We ran r²SCAN+U on NiTe₂O₅ (No. 62) and found that its average Bader volume per Ni atom is 9.0 Å³, its average Bader volume per Te atom is 18.1 Å³ and its average Bader volume per O atom is 14.0 Å³.

We ran r2SCAN on NiZr₂Se₄ (No. 8) and found that its imaginary part of the dielectric constant due to interband transitions at 3 eV is 11 and its imaginary part of the dielectric constant due to interband transitions at 5 eV is 8.2.

When V2ZnC (P63/mmc) is calculated with r2SCAN, the average net Bader charge per V atom is 1.19 e, the average net Bader charge per Zn atom is -0.55 e and the average net Bader charge per C atom is -1.82 e.

We ran r2SCAN on Ni₅ZnAl₆ (No. 65) and found that its worst-axis ρ_0λ is 12.2 ×10⁻¹⁶ Ω m².

We ran r²SCAN+rVV10 on Cs₄Dy₃HoSe₈ (No. 166) and found that its nearest-neighbour bond length d(Ho–Se) is 2.87 Å, its nearest-neighbour bond length d(Dy–Se) is 2.88 Å and its nearest-neighbour bond length d(Cs–Se) is 3.56 Å.

We ran r²SCAN+rVV10 on BaLa2O2 (I4/mmm) and found that its nearest-neighbour bond length d(La–O) is 2.39 Å and its minimum Ba–Ba interatomic distance is 4.20 Å.

We ran r2SCAN on La₂Pd₃AuP₄ (No. 115) and found that its average interband dielectric loss factor ε″ over the 800–2500 nm band is 29.

We ran r²SCAN+rVV10 on Cu₂SiTe₃ (No. 44) and found that its bulk modulus B is 62 GPa.

When ZrTiIr₂Bi₂ (No. 6) is calculated with r2SCAN, the number of electrons in occupied 4d states per Zr atom is 3.0, the normalized first moment of the occupied Zr 4d projected density of states about the VBM is -2.21 eV, the number of electrons in occupied 3d states per Ti atom is 2.8, the normalized first moment of the occupied Ti 3d projected density of states about the VBM is -1.61 eV, the number of electrons in occupied 5d states per Ir atom is 8.1 and the normalized first moment of the occupied Ir 5d projected density of states about the VBM is -2.75 eV.

We ran r2SCAN on MgPd₈Pt₂ (No. 12) and found that its number of electrons in occupied 4d states per Pd atom is 9.3, its Pd 4d-band center vs. E_F (occupied states) is -2.59 eV, its number of electrons in occupied 5d states per Pt atom is 9.0 and its Pt 5d-band center vs. E_F (occupied states) is -2.99 eV.

We ran r2SCAN on Sr₈RuIr₃O₁₆ (No. 82) and found that its atomic volume is 13.8 Å3/atom.

We ran r²SCAN+rVV10 on MnZrTe₃ (No. 11) and found that its m_e* (DOS) is 0.99 m_0, its N_C (300 K) is 2.5e+19 cm^-3, its spacing of the two lowest conduction bands in the spin channel of the CBM is 0.28 eV, its hole eff. mass is 0.96 m_0, its valence band DOS mass is 2.1 m_0 and its effective DOS N_v (T = 300 K) is 7.4e+19 cm^-3.

When Hf2NiZnN (P4/nmm) is calculated with r2SCAN, the lightness in the CIE L*a*b* color space is 80, the color coordinate a* is -1, the b* (CIELAB color) is 9 and the metric chroma C*_ab is 9.

We ran r2SCAN on LaHf₂F₁₁ (No. 72) and found that its m_e* (DOS) is 26 m_0, its N_C (300 K) is 3.4e+21 cm^-3, its spacing of the two lowest CBs is 0.00 eV, its hole eff. mass is 9.9 m_0, its valence band DOS mass is 10 m_0 and its effective DOS N_v (T = 300 K) is 8e+20 cm^-3.

We ran r2SCAN on hcp dysprosium and found that its Re ε_r at 633 nm wavelength is 0.48 and its imaginary permittivity ε″ at 633 nm is 20.

When MgFeF4 (P-1) is calculated with r²SCAN+U, the effective electron mass at 18° to the c direction is 25 m_0, the m_e* at 11° from b is 27 m_0 and the conduction-band effective mass 11° off the bc-plane normal is 34 m_0.

We ran r2SCAN on ScSe (P63/mmc) and found that its G-modulus is 49.1 GPa, its elastic modulus (E) is 124 GPa, its Poisson's ratio is 0.27, its density ρ is 5.05 g/cc, its bulk modulus −V(∂P/∂V) is 89.2 GPa and its A_U is 0.69.

When MgPd₁₅Cu₄ (No. 123) is calculated with r2SCAN, the number of electrons in occupied 4d states per Pd atom is 9.4, the Pd 4d-band center vs. E_F (occupied states) is -2.66 eV, the number of electrons in occupied 3d states per Cu atom is 9.8 and the Cu 3d-band center vs. E_F (occupied states) is -2.07 eV.

When Fr₂PdP₂ (No. 63) is calculated with r²SCAN+rVV10, the atomic volume is 32.6 Å3/atom.

We ran r2SCAN on Sr₂Ni₅Sn₄ (No. 12) and found that its atomic volume is 20.7 Å3/atom.

We ran r2SCAN on AgPtTeO₆ (No. 15) and found that its number of electrons in occupied 4d states per Ag atom is 9.5, its normalized first moment of the occupied Ag 4d projected density of states about the VBM is -2.68 eV, its number of electrons in occupied 5d states per Pt atom is 7.5, its normalized first moment of the occupied Pt 5d projected density of states about the VBM is -3.97 eV, its number of electrons in occupied 5s states per Te atom is 0.8 and its normalized first moment of the occupied Te 5s projected density of states about the VBM is -10.18 eV.

When Mg₂Ag₅In₂ (No. 38) is calculated with r2SCAN, the reflectance at a wavelength of 450 nm is 75 %, the reflectance at a wavelength of 550 nm is 70 %, the reflectance at a wavelength of 633 nm is 72 % and the reflectance at a wavelength of 650 nm is 72 %.

We ran r2SCAN on Sr₆GaAl (No. 139) and found that its atomic volume is 42.6 Å3/atom.

When europium-151 Mössbauer spectra of EuUTe₄ (No. 44) is calculated with r²SCAN+rVV10, the δ(Eu) relative to EuF₃ is -8.3 mm/s, the Mössbauer quadrupole coupling of europium is 2.14 mm/s, the EFG V_zz (Eu) is 1.71 ×10²¹ V/m² and the Eu-site field-gradient asymmetry parameter is 0.84.